bixbyite diindium trioxide (Ia$\bar{3}$), phosphorus at the indium position, defect charge +2, In site with CN = 6, host d(In–O) = 2.13–2.23 Å
functional: r2SCAN
average net Bader charge of 2 indium atoms at a distance of 3.8 Å from the defect centre: 1.91 e
average net Bader charge of 2 oxygen atoms at a distance of 4.3 Å from the defect centre: -1.26 e

clean amorphous InGaZnO$_4$ surface, surface In atom (bonded to 3 O, and to C of the adsorbate; 0.5 Å below the adsorbate-free surface's top heavy atom) beside reacted ZnEt2 (split into C2H5Zn (on O) and C2H5 (on In)), θ = 0.86 nm⁻²
functional: r²SCAN on r²SCAN+rVV10 geometries
remark: one small patch, and a learned potential made the glass; other products may be lower
initial-state Bader charge of In (no core hole): 1.61 e
q$_{Bader}$(In) with the core hole (hole charge included): 2.01 e

zinc-blende InP (F-43m), Ga on P's site, charge -2
functional: r2SCAN
average net Bader charge of 4 indium atoms at a distance of 2.5 Å from the defect centre: 0.56 e
average net Bader charge of 11 phosphorus atoms at a distance of 4.2 Å from the defect centre: -0.84 e